Computed values

B2GP-PLYP-D3(BJ)//ωB97X-D3(BJ) gives the gas-phase dissociative ionization e⁻ + Si(iPr)F2 → Si(iPr)F⁺ + F + 2 e⁻ (remark: not checked against measurements) a 0 K thermochemical threshold energy of 13.42 eV.
PBE0-D3(BJ)//ωB97X-D3(BJ) predicts that the gas-phase ion-pair formation e⁻ + C2H2 → CH⁺ + CH⁻ + e⁻ (parent molecule: acetylene) (remark: not checked against measurements) has a 0 K thermochemical threshold energy of 19.55 eV.
PBE0-D3(BJ)//ωB97X-D3(BJ) gives gas-phase SH⁺ formation via e⁻ + Ta(SH)5 → Ta(SH)4 + SH⁺ + 2e⁻ (remark: not checked against measurements) a 0 K thermochemical threshold energy of 12.88 eV.
CCSD(T)//ωB97X-D3(BJ) predicts that the OSFO2⁻ + H dissociation channel of electron attachment to an isolated FSO3H molecule (parent molecule: fluorosulfonic acid) (remark: not checked against measurements) has a 0 K thermochemical threshold energy of -0.55 eV.
B2GP-PLYP-D3(BJ)//ωB97X-D3(BJ) gives the dissociative (e,2e) reaction of gas-phase MoH2Cl2 leading to neutral MoH2Cl and the Cl⁺ ion (remark: not checked against measurements) a 0 K thermochemical threshold energy of 16.92 eV.
ωB97M-V//ωB97X-D3(BJ) gives the electron-induced heterolysis In(OAc)2 → In(OAc)⁺ + OAc⁻ in the gas phase (remark: not checked against measurements) a 0 K thermochemical threshold energy of 7.75 eV.
r2SCAN-D4//ωB97X-D3(BJ) predicts that the gas-phase ion-pair formation e⁻ + TeH(NHMe) → Te(NHMe)⁺ + H⁻ + e⁻ (remark: not checked against measurements; a ground state's spin is unsure) has a 0 K thermochemical threshold energy of 9.51 eV.
CCSD(T)//ωB97X-D3(BJ) gives the gas-phase ion-pair formation e⁻ + CF2=CFCH=CH2 → CH2CHCFCF⁺ (rearranged) + F⁻ + e⁻ (parent molecule: 1,1,2-trifluoro-1,3-butadiene) (remark: not checked against measurements) a 0 K thermochemical threshold energy of 9.13 eV.
r2SCAN-D4//ωB97X-D3(BJ) gives SeF⁺ formation from gas-phase SeHF (e⁻ + SeHF → SeF⁺ + H + 2e⁻) (remark: not checked against measurements) a 0 K thermochemical threshold energy of 12.76 eV.
ωB97M-V//ωB97X-D3(BJ) gives the dissociative (e,2e) reaction of gas-phase SnOBr leading to neutral SnBr and the O⁺ ion (remark: not checked against measurements) a 0 K thermochemical threshold energy of 17.14 eV.
PBE0-D3(BJ)//ωB97X-D3(BJ) predicts that the reaction SnH(OH)3(g) + e⁻ → SnH(OH)2(g) + OH⁻(g) (remark: not checked against measurements) has a 0 K thermochemical threshold energy of 2.17 eV.
B2GP-PLYP-D3(BJ)//ωB97X-D3(BJ) gives the gas-phase dissociative electron attachment e⁻ + GeH2Cl → GeH2⁻ + Cl (remark: not checked against measurements) a 0 K thermochemical threshold energy of 2.00 eV.
CCSD(T)//ωB97X-D3(BJ) gives dissociative electron attachment to gas-phase IrBr producing Ir⁻ and Br (remark: not checked against measurements) a 0 K thermochemical threshold energy of 1.33 eV.
PBE0-D3(BJ)//ωB97X-D3(BJ) gives dissociative electron attachment to gas-phase TaO2(OH) yielding O⁻ and TaO(OH) (remark: not checked against measurements) a 0 K thermochemical threshold energy of 5.19 eV.
CCSD(T)//ωB97X-D3(BJ) gives the gas-phase dissociative ionization e⁻ + SbH2Br → SbH2 + Br⁺ + 2 e⁻ (remark: not checked against measurements) a 0 K thermochemical threshold energy of 14.31 eV.
CCSD(T)//ωB97X-D3(BJ) gives the dissociative (e,2e) reaction of gas-phase COI2 leading to neutral CI2 and the O⁺ ion (remark: not checked against measurements) a 0 K thermochemical threshold energy of 20.72 eV.